First-principles data

crystal; system; functional; remark; log10 of the net rate per site in s⁻¹ at 150 °C, ignoring competing reactions; log10 of the net rate per site in s⁻¹ at 250 °C, ignoring competing reactions; log10 of the net rate per site in s⁻¹ at 350 °C, ignoring competing reactions
amorphous InGaZnO4 with 6.9 OH per nm²; "reaction Ru(tmm)(CO)3 → Ru(tmm)(CO)2* + CO (Ru(tmm)(CO)3 = tricarbonyl(trimethylenemethane)ruthenium) at a full inhibitor layer of (dimethylamino)trimethylsilane (bound by SiMe3(NMe2) + H* → SiC3H9* + C2H7N; 3.4 per nm²), 1.16 nm² cell, gas at 10 Pa"; transition-state theory on HSE06-D3(BJ)//r2SCAN+rVV10; "not checked against measurements; a structure isn't fully relaxed; from a constrained structure, not a true saddle; one patch of a glass that a learned potential made; the final products' energy is unknown; the slab has a lower form; with estimated vibrations"; -41.1; -33.4; -28.1